{"formula": "gas-phase ligand exchange Ru(acac)2(CO)2 + AlCl3 → Ru(acac)Cl(CO)2 + Al(acac)Cl2", "case": "acac: acetylacetonate", "xc": "ωB97X-D3(BJ)", "ΔS_rxn at 298 K and 1 bar [J/(mol K)]": 25.5, "ZPE contribution to the enthalpy of reaction [kJ mol⁻¹]": -0.3}
{"formula": "amorphous gallium-zinc oxide (5:1 Ga:Zn)", "case": "O atom (bonded to 3 Ga; 3.63 Å from the defect) at interstitial H (charge +1; as a hydroxyl; nearest metals Ga at 2.3 Å, Ga at 2.4 Å, Ga at 2.7 Å, Ga at 2.9 Å and Ga at 3.1 Å)", "xc": "r2SCAN", "remark": "such values missed their lab check; a learned potential made the glass", "NQCC C_Q for ¹⁷O [MHz]": 4.67, "quadrupolar asymmetry": 0.70}